First-principles data

Calculations on Sc2RhZn in P4/mmm with PET-OMat-S (machine-learned potential) yield a shear modulus (Hill average) of 43.24 GPa, a Young's modulus (Hill average) of 113.0 GPa, an elastic constant C11 of 147.5 GPa, an elastic constant C12 of 70.48 GPa, an elastic constant C13 of 81.36 GPa and an elastic constant C33 of 120.3 GPa.

Calculations on Cs2PbBr4(100) surface in C2/m (18.7 Å thick film) with HISS+SOC yield an ionization energy of 6.14 eV.